formula & symmetry & case & theory & remark & surface energy per unit area [J/m²] \\
\hline
TiNbVIr (1 1 0) & F-43m & 13.1 Å film & r2SCAN+SOC & - & 2.5 \\
NpPd2Si2 (1 0 0) & I4/mmm & 6.0 Å film & PBEsol & not the ground state & 1.8 \\